DFT results

Formula, Space group, System, Theory, Remark, Lowest eigenvalue of the elastic dipole tensor in charge state 0 (positive for lattice expansion) [eV], "P2 (q = 0), elastic dipole tensor eigenvalue with P1 ≤ P2 ≤ P3 (positive for expansion) [eV]", "Elastic dipole tensor, max. principal value (q = 0, > 0 for expansion) [eV]"
beta-silicon nitride, No. 176, "nearest-neighbor C_N–P_Si pair, in its lowest form at each charge", HSE06, not checked against measurements, -3.5, 0.8, 2.7